Simulation summary

DFT (r2SCAN) run on CdZn3Mg2Se2Te4 (No. 5) finished: static dielectric constant = 9.4
DFT (PBEsol) run on A-type Y2O3, +5.4% shear strain between [0001] and [11-20] finished: static dielectric constant = 19.6 [experiment: Y2O3 (Ia-3): static permittivity 15 (gate dielectric)]